Task: estimate the harmonic transition-state theory on rev-vdW-DF2 result for NH3* dissociation to NH2* + H* on N(CH3)2/Mo(110) with 2.7 N(CH3)2 species/nm² (A = 1.12 nm²) (remark: this method missed its lab check on clean surfaces' barriers; any barrier to entering the layer is left out).
Answer: common logarithm of the reaction probability per surface collision from the gas phase at 300 °C, layer blocking not included -0.2

Task: estimate the harmonic transition-state theory on optB88-vdW//rev-vdW-DF2 result for the reaction Ru(PhEt)(chd)* → Ru(cyclo[CH2CHCHCHCHCH])(PhEt)* + H* on Ru(0001) precovered with 5.0 H per nm² (1.59 nm² cell, PhEt: ethylbenzene, chd: 1,3-cyclohexadiene) (remark: the same calculation in rev-vdW-DF2 missed its lab check on clean surfaces' barriers; the search may have missed a lower arrangement of the layer; any barrier to entering the layer is left out; may be too fast, as any rise to the separated fragments isn't counted).
Answer: common logarithm of the reaction probability per surface collision from the gas phase at 300 °C, layer blocking not included 0.0